Simulation summary

PBEsol run on Ga6AlAs7 in R3m, uniaxially strained by +3% along [1-100], zero transverse strain (remark: doubtful: the gap is so narrow that the bands may be inverted) finished: electron effective mass = 0.02 mₑ